First-principles data

At the r2SCAN+rVV10 shifted to the HSE06 gap level, Rb2IBr (R-3m) shows an onset of direct absorption at 1 per μm of 4.93 eV, a theoretical onset above band gap of 0.05 eV, an onset of direct absorption at 10 per μm of 5.98 eV, a direct absorption at 589 nm of 0.00 per μm and an efficiency of an ideal solar cell 0.5 μm thick by direct absorption of 0.0 %.

At the r2SCAN shifted to the HSE06 gap level, orthorhombic tungstic oxide (Cmcm) shows an onset of direct absorption at 1 per μm of 3.85 eV, a theoretical onset above band gap of 1.06 eV, an onset of direct absorption at 10 per μm of 3.95 eV, a direct absorption at 589 nm of 0.00 per μm and an efficiency of an ideal solar cell 0.5 μm thick by direct absorption of 0.7 %.

According to r2SCAN shifted to the HSE06 gap, triclinic CuMg2(PO4)2 (P-1) has an onset of direct absorption at 1 per μm of 4.52 eV, a theoretical onset above band gap of 0.33 eV, an onset of direct absorption at 10 per μm of 5.09 eV, a direct absorption at 589 nm of 0.00 per μm and an efficiency of an ideal solar cell 0.5 μm thick by direct absorption of 0.0 %.

At the r2SCAN+rVV10 shifted to the HSE06 gap level, trigonal RbTlB2Cl8 (P-3) shows an onset of direct absorption at 1 per μm of 6.45 eV, a theoretical onset above band gap of 0.21 eV, an onset of direct absorption at 10 per μm of 6.53 eV, a direct absorption at 589 nm of 0.00 per μm and an efficiency of an ideal solar cell 0.5 μm thick by direct absorption of 0.0 %.